With PET-OMat-S (machine-learned potential), we obtain for K2NbBr4I2 (I4/mmm) a lowest zone-center optical phonon frequency (negative if imaginary) of -38.95 cm^-1.
With PET-OMat-S+D3(BJ) (machine-learned potential), we obtain for ZnHg3TeSe3 (Cm) a lowest zone-center optical phonon frequency (negative if imaginary) of 11.68 cm^-1.
With DFT-LDA, we obtain for Sc2Pt6B (Fm-3m) a lowest zone-center optical phonon frequency (negative if imaginary) of 77.98 cm^-1.
With GGA-PBEsol, we obtain for Sn3CuPd2 (R-3c) a lowest zone-center optical phonon frequency (negative if imaginary) of 53.42 cm^-1.
With PET-MAD-S 1.6+D3(BJ) (machine-learned potential), we obtain for Li3CuCl4 (R3m) a lowest zone-center optical phonon frequency (negative if imaginary) of 36.74 cm^-1.
With PET-OMat-S (machine-learned potential), we obtain for Mn2PtPd (Pmmm) (remark: not the ground state) a lowest zone-center optical phonon frequency (negative if imaginary) of 102.0 cm^-1.
With MACE-MPA-0 (machine-learned potential), we obtain for Sc3InGaN5 (Imm2) a lowest zone-center optical phonon frequency (negative if imaginary) of -87.18 cm^-1.
Calculations on SrMgZn2In2 (P-3m1) with HSE06 hybrid DFT yield a lowest zone-center optical phonon frequency (negative if imaginary) of 33.36 cm^-1.
With r2SCAN+D3(BJ), we obtain for C4H7BrINS2 (Cc) a lowest zone-center optical phonon frequency (negative if imaginary) of 31.57 cm^-1.
Calculations on C26H10N4 (P-1) (at 4 GPa) with r2SCAN+D3(BJ) yield a lowest zone-center optical phonon frequency (negative if imaginary) of 58.20 cm^-1.
Calculations on Mg3Be3Se5Te (P3m1) with PET-OMat-S+D3(BJ) (machine-learned potential) yield a lowest zone-center optical phonon frequency (negative if imaginary) of 27.63 cm^-1.
With SevenNet-l3i5+D3(BJ) (machine-learned potential), we obtain for Hf2TeSH2Br2 (Pm) a lowest zone-center optical phonon frequency (negative if imaginary) of 77.96 cm^-1.